Relaxed structures from a DFT study of these cases:
- a Si vacancy with added 2 H near the interface of amorphous SiO2 on amorphous InGaZnO4
- a Si vacancy near the interface of amorphous SiO2 on amorphous InGaZnO4

They can include metastable forms and reference structures, such as a clean host or a free molecule. Learned potentials proposed many of the starting structures, and made any amorphous part.

A periodic cell (Ga20H2In20O150Si34Zn20), relaxed in r2SCAN:
246
Lattice="11 0 0 0 11 0 0 0 26.3236" pbc="T T T"
Si 9.331 10.095 0.071
O 7.639 9.995 0.155
O 9.788 0.571 0.367
O 6.744 1.917 0.44
O 1.558 7.524 0.519
Zn 8.866 2.156 0.615
O 4.651 3.779 0.575
Zn 0.474 5.818 0.564
Ga 6.298 0.177 0.735
O 2.179 2.557 0.715
O 2.166 10.489 0.823
In 5.412 5.827 0.935
O 9.572 6.068 0.972
O 6.666 7.487 1.131
O 10.013 9.068 1.155
In 8.652 7.594 1.905
Ga 0.916 8.743 1.924
Zn 3.001 3.92 1.991
O 9.035 3.299 2.14
In 1.933 1.057 2.196
O 1.076 4.785 2.179
O 6.053 10.793 2.489
O 4.294 5.449 2.678
Zn 4.629 9.405 2.743
Ga 10.683 3.668 2.825
O 2.709 8.493 2.845
O 5.971 2.881 3.142
O 10.934 7.529 3.099
O 0.424 2.049 3.248
O 0.729 10.273 3.154
O 3.134 2.544 3.427
O 3.534 10.961 3.363
Zn 7.843 2.586 3.453
O 8.141 8.57 3.654
Ga 5.548 4.546 3.792
Zn 3.662 7.025 3.764
Zn 7.459 10.341 3.823
O 7.001 5.677 3.896
Zn 0.793 5.957 3.893
In 5.058 1.244 4.047
O 8.544 0.915 4.16
Ga 2.253 9.891 4.16
O 5.124 8.258 4.298
O 10.323 4.617 4.426
In 10.627 0.661 4.604
In 9.933 8.244 4.807
Zn 6.84 7.451 4.871
O 2.391 6.206 4.954
Ga 2.544 2.222 5.168
O 6.249 10.924 5.284
O 1.703 0.577 5.41
O 4.754 4.607 5.441
In 8.37 4.97 5.381
O 7.287 3.179 5.526
O 2.598 9.078 5.726
O 10.1 10.01 5.776
O 4.219 1.861 5.938
O 8.589 6.98 5.85
Zn 5.096 9.39 5.989
O 1.792 3.634 6.08
O 0.195 7.145 6.128
O 10.132 1.93 6.229
Zn 10.859 3.733 6.211
In 7.948 1.253 6.31
Ga 3.113 4.97 6.271
Ga 1.932 7.563 6.512
Ga 5.588 3.515 6.756
O 6.22 7.997 6.958
O 9.491 4.804 7.242
In 2.065 10.554 7.298
O 3.152 6.465 7.404
Ga 9.976 6.677 7.483
O 6.164 1.872 7.568
O 4.251 10.159 7.577
O 6.564 4.905 7.659
Zn 9.912 9.973 7.717
Ga 4.576 0.968 7.777
O 3.912 3.962 7.796
O 7.902 10.68 7.856
Zn 5.33 6.522 8.041
Ga 7.452 8.826 8.055
Zn 10.512 1.788 8.241
O 9.203 8.209 8.243
O 1.634 8.666 8.213
O 8.613 2.217 8.338
O 0.329 0.047 8.411
O 2.818 1.307 8.367
Ga 7.944 3.977 8.584
Ga 2.535 3.102 8.651
O 0.359 6.209 8.742
O 0.691 3.314 8.832
Ga 7.115 1.167 9.235
In 2.267 7.006 9.397
O 4.435 7.528 9.494
Ga 10.76 4.733 9.633
O 5.201 0.615 9.665
O 8.911 5.001 9.808
O 6.864 8.881 9.803
In 4.811 9.536 9.822
O 6.839 3.047 9.877
Zn 0.94 9.654 9.957
O 3.323 3.103 10.407
Zn 5.185 3.816 10.501
O 3.166 5.713 10.734
O 6.115 5.643 10.799
O 2.898 10.131 10.763
O 10.325 10.261 10.818
O 7.765 0.498 10.865
In 3.192 1.126 11.031
O 1.366 8.055 11.119
In 8.41 9.441 11.114
Ga 7.927 5.8 11.218
O 9.786 2.476 11.322
Ga 4.662 6.655 11.325
O 0.373 4.982 11.364
Zn 2.22 4.28 11.581
O 8.928 7.299 11.631
Ga 10.57 0.865 11.727
In 7.763 2.426 11.765
O 1.279 1.553 11.924
O 4.705 8.447 12.01
O 5.702 2.75 12.219
In 0.144 6.926 12.36
O 7.99 4.451 12.512
Zn 10.184 3.952 12.585
In 2.652 8.925 12.721
O 3.627 1.447 13.109
O 4.434 5.636 13.096
O 7.533 9.323 13.114
O 9.873 0.067 13.327
O 5.928 0.354 13.492
Si 5.175 1.8 13.496
O 2.274 4.204 13.525
O 2.132 6.901 13.495
Ga 5.702 9.052 13.513
In 6.181 4.549 13.726
O 10.149 5.649 13.715
Zn 8.526 7.678 13.739
O 10.362 8.431 13.655
O 1.345 10.198 13.725
Zn 7.839 0.147 13.846
O 6.88 6.571 13.763
In 1.768 2.104 13.947
O 8.183 2.059 14.009
Si 3.023 5.606 13.951
O 10.749 2.826 14.119
Si 10.801 9.928 14.076
O 4.06 9.378 14.447
O 6.037 7.499 14.552
O 5.395 2.884 14.683
Si 9.378 2.611 14.96
Si 9.757 5.475 15.26
O 8.903 4.104 15.491
O 3.378 5.608 15.543
O 10.376 10.119 15.65
O 8.863 6.8 15.659
O 2.161 1.856 15.893
Si 4.162 9.723 16.036
O 0.105 5.431 16.128
O 9.703 1.646 16.223
H 8.014 6.75 16.153
O 5.385 10.773 16.179
O 7.907 10.822 16.393
Si 9.515 0.082 16.603
O 2.842 10.387 16.678
O 4.66 8.43 16.865
Si 2.505 0.934 17.133
O 4.541 3.837 17.11
Si 3.531 5.084 17.063
Si 6.533 0.244 17.191
O 6.668 6.628 17.245
O 6.363 1.837 17.416
Si 0.591 5.377 17.649
O 2.071 4.723 17.684
H 7.068 6.057 17.911
Si 5.308 7.354 17.852
O 3.801 1.474 17.975
Si 4.999 2.552 17.959
O 4.19 6.206 18.04
O 9.917 10.787 18.131
O 1.287 0.917 18.203
O 0.633 6.907 18.199
O 10.528 4.535 18.536
O 6.478 10.513 18.636
Si 10.931 0.691 19.023
O 5.808 8.049 19.246
O 10.092 2.046 19.309
O 5.376 3.052 19.46
O 2.614 8.125 19.502
Si 1.197 7.35 19.636
Si 10.322 3.551 19.802
Si 5.891 9.585 19.819
O 4.358 9.943 20.221
O 0.186 8.349 20.414
O 0.263 10.982 20.424
O 3.123 3.935 20.47
O 1.424 6.016 20.506
O 0.643 3.53 20.715
Si 4.705 3.808 20.703
O 9.079 4.075 20.719
O 5.258 5.331 20.844
Si 3.346 8.819 20.777
Si 1.79 4.569 21.096
O 6.726 9.771 21.183
Si 0.615 9.668 21.275
O 2.195 9.556 21.637
O 4.075 7.656 21.654
Si 5.022 6.403 22.036
O 4.969 2.994 22.068
Si 8.813 3.938 22.313
O 6.497 6.937 22.371
O 7.545 2.99 22.575
O 1.917 4.767 22.687
O 10.85 9.736 22.674
Si 6.772 10.333 22.727
O 8.908 8.001 22.827
O 6.08 0.793 22.861
Si 6.111 2.389 23.031
O 10.166 3.413 23.014
O 8.523 5.383 23.042
O 8.359 10.575 23.017
Si 7.844 6.865 23.221
O 4.373 5.596 23.308
Si 9.447 9.442 23.375
O 6.133 9.312 23.781
Si 2.925 5.101 23.892
O 5.773 2.838 24.55
Si 10.586 3.449 24.586
O 2.373 6.389 24.721
O 0.765 2.371 24.812
O 2.987 3.736 24.774
O 7.561 6.922 24.823
O 9.695 9.42 24.962
O 3.02 0.963 25.114
O 2.842 9.125 25.076
O 10.922 4.946 25.161
O 9.154 3.182 25.338
Si 2.272 2.406 25.426
In 8.71 5.274 25.642
In 6.193 8.479 25.631
Si 2.762 7.616 25.714
Si 3.185 10.517 25.887
Si 5.956 3.221 26.114
O 4.314 7.313 26.191
O 6.878 4.567 26.302
O 4.797 10.332 26.319

A periodic cell (Ga20H2In20O150Si34Zn20, charge +1, net moment 1 μB), relaxed in r2SCAN:
246
Lattice="11 0 0 0 11 0 0 0 26.3236" pbc="T T T"
O 4.792 10.324 0.023
Si 9.338 10.106 0.077
O 7.646 9.998 0.166
O 9.796 0.576 0.404
O 6.749 1.92 0.451
O 1.568 7.519 0.519
Zn 8.869 2.164 0.609
O 4.658 3.777 0.584
Zn 0.478 5.821 0.561
Ga 6.302 0.178 0.74
O 2.181 2.554 0.727
O 2.151 10.473 0.832
In 5.418 5.829 0.925
O 9.575 6.067 0.98
O 6.662 7.496 1.138
O 10.025 9.068 1.15
In 8.651 7.604 1.891
Ga 0.924 8.759 1.903
Zn 3.018 3.918 1.986
O 9.056 3.301 2.146
In 1.929 1.057 2.199
O 1.088 4.789 2.184
O 6.055 10.806 2.501
O 4.307 5.456 2.682
Zn 4.63 9.414 2.728
Ga 10.699 3.674 2.831
O 2.719 8.497 2.844
O 10.954 7.542 3.098
O 5.985 2.889 3.165
O 0.728 10.278 3.165
O 0.451 2.066 3.288
O 3.149 2.557 3.442
Zn 7.853 2.582 3.434
O 3.529 10.97 3.367
O 8.15 8.578 3.652
Ga 5.56 4.559 3.793
Zn 3.674 7.03 3.756
Zn 7.459 10.348 3.827
O 7.014 5.687 3.903
Zn 0.815 5.969 3.871
In 5.053 1.252 4.048
O 8.545 0.926 4.172
Ga 2.257 9.884 4.155
O 5.131 8.271 4.298
O 10.345 4.625 4.441
In 10.626 0.665 4.611
In 9.946 8.255 4.795
Zn 6.85 7.465 4.858
O 2.402 6.21 4.959
Ga 2.533 2.226 5.166
O 6.252 10.941 5.296
O 1.694 0.584 5.428
In 8.393 4.982 5.37
O 4.771 4.618 5.45
O 7.294 3.205 5.562
O 2.609 9.087 5.729
O 10.086 10.017 5.782
O 8.602 6.992 5.861
O 4.204 1.853 5.951
Zn 5.098 9.402 5.979
O 1.809 3.626 6.136
O 0.2 7.164 6.134
O 10.127 1.94 6.241
Zn 10.864 3.74 6.215
In 7.941 1.263 6.311
Ga 3.13 4.976 6.27
Ga 1.943 7.564 6.497
Ga 5.627 3.547 6.763
O 6.217 8.018 6.968
O 9.487 4.815 7.271
In 2.059 10.562 7.295
O 3.158 6.472 7.41
Ga 9.966 6.701 7.473
O 6.168 1.895 7.58
O 4.253 10.18 7.578
Ga 4.571 0.999 7.747
O 6.567 4.932 7.699
Zn 9.904 9.984 7.714
O 3.937 3.976 7.809
O 7.895 10.698 7.878
Zn 5.323 6.54 8.024
Ga 7.449 8.841 8.062
Zn 10.51 1.791 8.236
O 1.64 8.677 8.215
O 9.197 8.222 8.268
O 0.325 0.05 8.425
O 2.816 1.314 8.403
O 8.616 2.226 8.367
Ga 2.524 3.126 8.607
Ga 7.963 3.993 8.584
O 0.347 6.233 8.749
O 0.684 3.32 8.838
Ga 7.112 1.181 9.243
In 2.256 7.017 9.389
O 4.432 7.547 9.496
Ga 10.761 4.747 9.619
O 5.193 0.64 9.662
O 6.844 8.896 9.813
In 4.788 9.566 9.753
O 6.846 3.073 9.9
O 8.914 4.988 9.858
Zn 0.914 9.65 9.937
O 3.316 3.133 10.385
Zn 5.172 3.832 10.444
O 2.882 10.122 10.736
O 6.099 5.66 10.828
O 3.157 5.758 10.761
O 10.297 10.248 10.82
O 7.749 0.513 10.895
In 3.146 1.132 10.924
O 1.345 8.065 11.125
In 8.38 9.454 11.115
Ga 7.911 5.776 11.233
Ga 4.659 6.705 11.294
O 9.769 2.484 11.357
O 0.396 4.985 11.35
Zn 2.244 4.286 11.572
Ga 10.546 0.854 11.715
O 8.857 7.297 11.706
In 7.755 2.453 11.779
O 1.254 1.549 11.89
O 4.709 8.489 12.03
O 5.672 2.705 12.215
In 0.175 6.905 12.372
Zn 10.304 3.906 12.587
O 7.882 4.485 12.592
In 2.632 8.94 12.695
O 3.601 1.34 13.039
O 4.445 5.62 13.109
O 7.513 9.314 13.189
O 9.872 0.053 13.332
O 5.925 0.3 13.449
Ga 5.646 9.354 13.432
Si 5.118 1.734 13.452
O 2.285 4.174 13.517
O 2.143 6.886 13.491
In 6.085 4.429 13.714
O 10.167 5.602 13.69
Zn 8.555 7.706 13.715
O 10.401 8.423 13.658
O 1.353 10.226 13.731
Zn 7.888 0.143 13.91
In 1.771 2.03 13.922
O 8.166 2.055 14.03
Si 3.019 5.582 13.954
O 6.749 6.63 14.012
O 10.76 2.787 14.135
Si 10.814 9.927 14.085
O 4.045 9.389 14.45
O 5.825 7.46 14.452
O 5.317 2.764 14.682
Si 9.381 2.596 14.971
Si 9.78 5.448 15.239
O 8.919 4.091 15.499
O 3.384 5.593 15.541
O 8.845 6.776 15.565
O 10.376 10.106 15.654
O 2.189 1.822 15.864
Si 4.16 9.717 16.047
O 0.106 5.449 16.131
O 9.703 1.632 16.231
H 8.071 6.752 16.172
O 5.395 10.76 16.156
O 7.908 10.816 16.368
Si 9.519 0.07 16.616
O 2.847 10.37 16.704
O 4.683 8.412 16.839
Si 2.503 0.927 17.133
O 4.557 3.833 17.099
Si 3.531 5.071 17.066
Si 6.534 0.238 17.183
O 6.643 6.611 17.165
O 6.36 1.829 17.405
O 2.071 4.71 17.674
Si 0.592 5.37 17.657
H 6.925 5.856 17.696
Si 5.313 7.341 17.849
O 3.797 1.474 17.972
Si 4.999 2.546 17.962
O 4.197 6.193 18.039
O 9.909 10.775 18.141
O 1.266 0.925 18.176
O 0.635 6.897 18.205
O 10.528 4.516 18.526
O 6.487 10.498 18.618
Si 10.928 0.688 19.028
O 5.842 8.038 19.221
O 10.083 2.037 19.312
O 5.38 3.052 19.455
O 2.621 8.102 19.503
Si 1.198 7.34 19.646
Si 10.324 3.543 19.807
Si 5.905 9.572 19.811
O 4.367 9.92 20.192
O 0.194 8.348 20.417
O 0.287 10.979 20.417
O 3.132 3.939 20.461
O 1.414 6.002 20.512
O 0.654 3.513 20.705
Si 4.713 3.808 20.706
O 9.088 4.078 20.724
O 5.273 5.327 20.843
Si 3.356 8.805 20.773
Si 1.795 4.556 21.098
O 6.731 9.765 21.176
Si 0.629 9.666 21.277
O 4.094 7.65 21.649
O 2.21 9.55 21.631
Si 5.036 6.396 22.04
O 4.974 2.991 22.067
Si 8.822 3.942 22.319
O 6.508 6.934 22.38
O 7.549 2.999 22.58
O 1.926 4.746 22.688
O 10.863 9.742 22.674
Si 6.782 10.335 22.721
O 6.089 0.794 22.85
O 8.92 8.006 22.837
Si 6.118 2.389 23.031
O 10.177 3.414 23.015
O 8.37 10.579 23.001
O 8.537 5.387 23.052
Si 7.857 6.87 23.228
O 4.379 5.588 23.306
Si 9.458 9.452 23.374
O 6.145 9.319 23.781
Si 2.931 5.092 23.893
O 5.776 2.829 24.554
Si 10.593 3.448 24.588
O 2.377 6.384 24.715
O 0.768 2.368 24.822
O 2.993 3.732 24.785
O 7.571 6.928 24.831
O 9.703 9.449 24.962
O 3.021 0.957 25.134
O 2.845 9.122 25.08
O 10.928 4.944 25.167
O 9.157 3.182 25.336
Si 2.275 2.403 25.434
In 8.718 5.275 25.642
In 6.199 8.482 25.628
Si 2.767 7.609 25.708
Si 3.182 10.509 25.899
Si 5.961 3.219 26.115
O 4.321 7.308 26.181
O 6.883 4.567 26.301

A periodic cell (Ga20H2In20O150Si34Zn20, charge +1, net moment 1 μB), relaxed in r2SCAN:
246
Lattice="11 0 0 0 11 0 0 0 26.3236" pbc="T T T"
O 6.895 4.577 0.018
O 4.779 10.323 0.034
Si 9.341 10.116 0.079
O 7.648 10.007 0.16
O 9.793 0.585 0.421
O 6.733 1.923 0.422
O 1.566 7.515 0.519
Zn 8.855 2.171 0.594
O 4.652 3.796 0.577
Zn 0.477 5.819 0.559
Ga 6.295 0.183 0.729
O 2.179 2.551 0.724
O 2.135 10.469 0.829
In 5.417 5.84 0.937
O 9.576 6.066 0.984
O 6.663 7.507 1.14
O 10.023 9.073 1.151
In 8.653 7.607 1.887
Ga 0.918 8.762 1.894
Zn 3.013 3.917 1.979
O 9.049 3.293 2.144
In 1.915 1.055 2.193
O 1.079 4.784 2.185
O 6.047 10.81 2.492
O 4.298 5.455 2.685
Zn 4.619 9.416 2.714
Ga 10.69 3.669 2.831
O 2.712 8.497 2.838
O 10.948 7.545 3.099
O 5.975 2.883 3.158
O 0.719 10.28 3.159
O 0.45 2.068 3.3
O 3.139 2.559 3.443
Zn 7.842 2.575 3.428
O 3.517 10.969 3.362
O 8.141 8.574 3.652
Ga 5.547 4.551 3.791
Zn 3.659 7.029 3.755
Zn 7.446 10.343 3.817
O 7.001 5.679 3.904
Zn 0.8 5.966 3.865
In 5.04 1.249 4.043
Ga 2.246 9.879 4.148
O 8.534 0.919 4.169
O 5.12 8.27 4.292
O 10.335 4.616 4.447
In 10.613 0.658 4.608
Zn 6.836 7.458 4.849
In 9.933 8.247 4.796
O 2.389 6.195 4.955
Ga 2.514 2.221 5.16
O 6.24 10.935 5.289
O 1.679 0.579 5.427
O 4.758 4.605 5.448
In 8.379 4.975 5.373
O 7.281 3.197 5.555
O 2.575 9.072 5.721
O 10.084 10.008 5.785
O 4.185 1.847 5.946
O 8.582 6.986 5.862
Zn 5.09 9.393 5.972
O 0.178 7.139 6.128
O 10.111 1.93 6.242
O 1.803 3.608 6.172
Zn 10.849 3.732 6.222
In 7.925 1.254 6.304
Ga 3.123 4.971 6.269
Ga 1.919 7.549 6.491
Ga 5.617 3.535 6.756
O 6.195 8.008 6.977
O 9.467 4.805 7.277
In 2.027 10.545 7.287
O 3.129 6.458 7.41
Ga 9.944 6.692 7.472
O 6.15 1.879 7.565
O 4.221 10.17 7.556
Ga 4.545 0.989 7.729
O 6.555 4.918 7.695
Zn 9.878 9.976 7.713
O 3.937 3.968 7.821
O 7.873 10.685 7.875
Zn 5.323 6.523 8.047
Ga 7.432 8.827 8.068
Zn 10.482 1.779 8.238
O 1.605 8.662 8.204
O 9.179 8.212 8.272
O 0.3 0.039 8.434
O 2.785 1.305 8.392
O 8.59 2.213 8.367
Ga 2.485 3.124 8.566
Ga 7.938 3.98 8.597
O 0.648 3.314 8.831
O 0.318 6.225 8.754
Ga 7.085 1.157 9.228
In 2.231 7.007 9.382
O 4.402 7.535 9.493
O 5.164 0.622 9.635
Ga 10.722 4.74 9.616
In 4.76 9.552 9.722
O 6.819 8.879 9.816
O 6.805 3.046 9.89
O 8.877 4.985 9.873
Zn 0.863 9.626 9.928
O 3.264 3.122 10.36
Zn 5.117 3.824 10.361
O 2.843 10.093 10.701
O 6.06 5.642 10.752
O 3.125 5.75 10.755
O 10.253 10.23 10.828
O 7.702 0.482 10.889
In 3.059 1.113 10.854
O 1.3 8.045 11.115
In 8.342 9.429 11.138
O 9.699 2.464 11.345
Ga 7.846 5.751 11.256
Ga 4.641 6.679 11.297
O 0.352 4.965 11.353
Zn 2.202 4.277 11.551
Ga 10.493 0.846 11.711
In 7.686 2.414 11.774
O 8.77 7.277 11.77
O 1.198 1.555 11.858
O 4.692 8.49 12.01
O 5.58 2.657 12.179
In 0.149 6.882 12.376
Zn 10.207 3.903 12.565
O 7.801 4.437 12.584
In 2.61 8.918 12.664
O 3.519 1.215 12.981
O 4.457 5.662 13.083
O 7.47 9.313 13.249
O 9.849 0.05 13.345
Ga 5.611 9.424 13.35
O 5.901 0.287 13.373
Si 5.016 1.66 13.392
O 2.319 4.177 13.497
O 2.125 6.886 13.476
O 10.377 8.427 13.629
In 5.977 4.273 13.694
O 10.137 5.59 13.694
O 1.348 10.203 13.708
Zn 8.552 7.723 13.794
In 1.742 2.05 13.886
Si 3.031 5.6 13.931
Zn 7.865 0.142 13.984
O 6.669 6.912 14.029
O 8.121 2.058 14.071
O 10.723 2.776 14.087
Si 10.809 9.921 14.075
O 4.142 9.231 14.482
O 5.168 2.633 14.654
O 6.526 5.933 14.908
Si 9.375 2.593 14.976
Si 9.847 5.429 15.266
O 8.97 4.088 15.535
O 3.433 5.635 15.51
O 8.999 6.81 15.605
O 10.388 10.081 15.65
O 2.116 1.94 15.843
O 0.207 5.398 16.108
Si 4.164 9.716 16.056
O 5.444 10.71 16.133
O 9.732 1.613 16.213
H 6.642 6.555 16.366
H 8.47 6.967 16.411
O 7.932 10.805 16.372
O 2.833 10.476 16.529
Si 9.546 0.057 16.614
O 4.615 3.833 17.008
Si 3.636 5.107 17.033
O 4.495 8.495 17.035
Si 2.496 0.997 17.061
Si 6.549 0.224 17.184
O 6.788 7.097 17.171
O 6.38 1.818 17.374
Si 0.679 5.369 17.646
O 2.186 4.781 17.686
O 3.808 1.503 17.893
Si 5.025 2.563 17.908
Si 5.376 7.454 17.903
O 4.407 6.167 17.985
O 1.289 0.936 18.14
O 9.941 10.769 18.137
O 0.658 6.902 18.187
O 10.63 4.492 18.509
O 6.472 10.515 18.632
Si 10.963 0.696 19.01
O 10.109 2.037 19.298
O 5.844 8.075 19.327
O 5.367 3.07 19.41
O 2.639 8.079 19.523
Si 1.199 7.341 19.642
Si 10.369 3.541 19.794
Si 5.899 9.621 19.859
O 4.354 9.946 20.239
O 3.148 3.982 20.449
O 0.194 8.363 20.393
O 0.34 10.99 20.396
O 1.376 5.999 20.512
O 0.684 3.49 20.715
Si 4.729 3.827 20.675
O 9.132 4.093 20.7
O 5.3 5.337 20.848
Si 3.36 8.799 20.793
Si 1.803 4.564 21.097
O 6.736 9.85 21.208
Si 0.634 9.672 21.265
O 4.09 7.646 21.677
O 2.203 9.526 21.651
O 4.989 2.992 22.029
Si 5.048 6.397 22.046
Si 8.841 3.966 22.291
O 6.509 6.958 22.395
O 7.56 3.031 22.547
O 10.848 9.774 22.65
O 1.938 4.757 22.686
O 8.917 8.038 22.842
Si 6.783 10.379 22.763
O 6.096 0.835 22.918
Si 6.13 2.435 23.022
O 10.182 3.428 23.008
O 8.557 5.412 23.023
O 8.369 10.614 23.051
Si 7.868 6.885 23.222
O 4.395 5.58 23.312
Si 9.461 9.478 23.381
O 6.136 9.345 23.799
Si 2.945 5.088 23.892
O 5.791 2.918 24.534
Si 10.588 3.453 24.581
O 2.389 6.373 24.724
O 0.759 2.369 24.824
O 2.991 3.722 24.778
O 7.584 6.93 24.829
O 9.73 9.466 24.966
O 3.011 0.952 25.132
O 2.84 9.117 25.079
O 10.924 4.947 25.168
O 9.148 3.189 25.323
Si 2.268 2.4 25.43
In 8.719 5.281 25.642
In 6.202 8.481 25.628
Si 2.768 7.605 25.71
Si 3.172 10.504 25.899
Si 5.96 3.244 26.11
O 4.322 7.316 26.191

A periodic cell (Ga20H2In20O150Si34Zn20, charge +1, net moment 1 μB), relaxed in r2SCAN:
246
Lattice="11 0 0 0 11 0 0 0 26.3236" pbc="T T T"
O 4.793 10.314 0.041
Si 9.35 10.105 0.083
O 7.656 9.993 0.166
O 9.803 0.572 0.429
O 6.754 1.915 0.45
O 1.576 7.51 0.523
Zn 8.873 2.16 0.618
O 4.667 3.773 0.59
Zn 0.484 5.815 0.565
Ga 6.311 0.173 0.741
O 2.189 2.543 0.734
O 2.148 10.46 0.836
In 5.426 5.823 0.928
O 9.581 6.061 0.983
O 6.661 7.497 1.15
O 10.034 9.06 1.151
In 8.655 7.6 1.888
Ga 0.935 8.756 1.901
Zn 3.029 3.91 1.988
In 1.934 1.048 2.203
O 9.065 3.299 2.154
O 1.099 4.783 2.188
O 6.067 10.804 2.503
O 4.317 5.45 2.686
Zn 4.642 9.409 2.723
Ga 10.71 3.669 2.835
O 2.731 8.491 2.845
O 10.969 7.538 3.1
O 5.996 2.885 3.17
O 0.737 10.272 3.17
O 0.464 2.063 3.296
O 3.159 2.552 3.447
Zn 7.862 2.577 3.439
O 3.538 10.963 3.365
O 8.162 8.574 3.653
Ga 5.57 4.555 3.796
Zn 3.686 7.026 3.758
Zn 7.47 10.344 3.828
O 7.024 5.684 3.906
Zn 0.829 5.966 3.869
In 5.06 1.247 4.048
O 8.555 0.922 4.176
Ga 2.269 9.874 4.154
O 5.142 8.268 4.299
O 10.359 4.621 4.446
In 10.636 0.659 4.615
In 9.959 8.25 4.793
Zn 6.861 7.462 4.857
O 2.413 6.205 4.964
Ga 2.541 2.221 5.169
O 6.262 10.938 5.297
O 1.704 0.579 5.431
In 8.407 4.981 5.368
O 4.782 4.613 5.454
O 7.308 3.205 5.567
O 2.619 9.082 5.732
O 10.093 10.011 5.784
O 8.614 6.989 5.863
O 4.212 1.848 5.952
Zn 5.108 9.4 5.979
O 0.211 7.162 6.137
O 10.138 1.935 6.244
O 1.822 3.619 6.151
Zn 10.875 3.735 6.218
In 7.952 1.258 6.31
Ga 3.143 4.972 6.274
Ga 1.954 7.559 6.5
Ga 5.641 3.545 6.764
O 6.226 8.016 6.969
O 9.497 4.811 7.272
In 2.068 10.557 7.296
O 3.171 6.468 7.414
Ga 9.976 6.699 7.474
O 6.177 1.89 7.577
O 4.262 10.176 7.579
Ga 4.577 0.997 7.745
O 6.575 4.931 7.704
Zn 9.913 9.979 7.715
O 3.952 3.973 7.816
O 7.903 10.694 7.879
Zn 5.329 6.541 8.02
Ga 7.459 8.836 8.065
Zn 10.518 1.786 8.24
O 1.651 8.673 8.219
O 9.206 8.218 8.273
O 0.334 0.045 8.427
O 2.822 1.311 8.405
O 8.623 2.222 8.367
Ga 2.529 3.123 8.6
Ga 7.975 3.991 8.582
O 0.69 3.317 8.842
O 0.36 6.229 8.751
Ga 7.118 1.175 9.234
In 2.268 7.016 9.393
O 4.444 7.546 9.499
Ga 10.771 4.746 9.622
O 5.199 0.64 9.66
O 6.853 8.891 9.815
In 4.798 9.567 9.753
O 6.851 3.071 9.894
O 8.924 4.991 9.855
Zn 0.921 9.649 9.939
O 3.32 3.136 10.383
Zn 5.174 3.833 10.418
O 2.89 10.124 10.738
O 6.109 5.655 10.839
O 3.168 5.762 10.771
O 10.308 10.253 10.825
O 7.746 0.503 10.888
In 3.149 1.135 10.922
O 1.358 8.066 11.128
In 8.391 9.453 11.116
Ga 7.923 5.782 11.228
O 9.773 2.482 11.343
Ga 4.672 6.71 11.296
O 0.398 4.983 11.357
Zn 2.247 4.287 11.572
Ga 10.558 0.86 11.718
O 8.87 7.301 11.704
In 7.76 2.436 11.766
O 1.263 1.565 11.889
O 4.721 8.496 12.031
O 5.675 2.69 12.206
In 0.2 6.901 12.381
Zn 10.268 3.922 12.58
O 7.905 4.473 12.575
In 2.641 8.948 12.699
O 3.599 1.332 13.044
O 4.471 5.63 13.122
O 7.521 9.317 13.199
O 9.879 0.06 13.334
Si 5.117 1.727 13.45
Ga 5.648 9.367 13.435
O 5.925 0.295 13.465
O 2.304 4.189 13.517
O 2.163 6.893 13.496
In 6.099 4.398 13.679
O 10.162 5.621 13.698
Zn 8.592 7.721 13.714
O 10.425 8.431 13.654
O 1.363 10.242 13.73
Zn 7.896 0.14 13.927
In 1.772 2.062 13.921
O 6.785 6.623 13.931
O 8.16 2.054 14.02
Si 3.041 5.591 13.963
O 10.749 2.794 14.112
Si 10.826 9.938 14.087
O 5.882 7.457 14.422
O 4.05 9.357 14.464
O 5.319 2.76 14.673
Si 9.378 2.596 14.96
Si 9.789 5.443 15.25
O 8.92 4.09 15.487
O 3.418 5.612 15.548
O 8.858 6.777 15.57
O 10.377 10.105 15.653
O 2.16 1.995 15.878
H 6.199 6.947 16.034
O 0.115 5.435 16.14
Si 4.074 9.742 16.059
O 9.701 1.629 16.216
O 5.4 10.668 16.191
H 8.194 6.816 16.291
O 7.909 10.807 16.371
Si 9.52 0.07 16.615
O 2.766 10.511 16.574
O 6.529 6.981 16.947
O 4.346 8.461 16.99
Si 2.469 1.037 17.106
O 4.569 3.818 17.073
Si 3.558 5.065 17.071
Si 6.531 0.207 17.197
O 6.345 1.799 17.389
O 2.094 4.716 17.675
Si 0.609 5.361 17.666
Si 5.226 7.422 17.859
O 3.783 1.493 17.962
Si 5.007 2.546 17.955
O 4.252 6.156 18.055
O 9.916 10.785 18.139
O 1.237 1.009 18.155
O 0.648 6.889 18.214
O 10.556 4.498 18.535
O 6.502 10.499 18.646
Si 10.925 0.711 19.026
O 5.838 8.041 19.228
O 10.053 2.035 19.345
O 5.382 3.046 19.45
O 2.635 8.075 19.535
Si 1.202 7.328 19.661
Si 10.327 3.542 19.822
Si 5.91 9.569 19.832
O 4.372 9.912 20.217
O 0.2 8.348 20.417
O 0.327 10.979 20.392
O 3.138 3.942 20.454
O 1.396 5.988 20.529
O 0.661 3.492 20.716
Si 4.72 3.809 20.699
O 9.104 4.1 20.742
Si 3.363 8.793 20.799
O 5.276 5.325 20.86
Si 1.8 4.543 21.103
O 6.739 9.755 21.196
Si 0.637 9.67 21.27
O 2.212 9.54 21.648
O 4.103 7.646 21.682
O 4.976 2.988 22.062
Si 5.047 6.387 22.059
Si 8.829 3.947 22.331
O 6.519 6.928 22.399
O 7.551 3.009 22.585
O 1.944 4.73 22.693
O 10.854 9.766 22.657
Si 6.78 10.336 22.736
O 6.092 0.797 22.851
O 8.929 8.011 22.85
Si 6.12 2.392 23.029
O 10.181 3.407 23.026
O 8.365 10.583 23.025
O 8.552 5.388 23.082
Si 7.869 6.872 23.244
O 4.394 5.578 23.328
Si 9.464 9.461 23.379
O 6.135 9.325 23.796
Si 2.942 5.08 23.901
O 5.777 2.827 24.555
Si 10.6 3.437 24.597
O 2.381 6.372 24.72
O 0.774 2.355 24.831
O 2.998 3.721 24.796
O 7.584 6.936 24.847
O 9.729 9.464 24.964
O 3.027 0.945 25.142
O 2.852 9.112 25.084
O 10.938 4.932 25.176
O 9.164 3.174 25.344
Si 2.281 2.392 25.441
In 8.727 5.269 25.642
In 6.201 8.477 25.636
Si 2.774 7.598 25.71
Si 3.185 10.497 25.907
Si 5.966 3.216 26.115
O 4.327 7.299 26.184
O 6.89 4.564 26.3
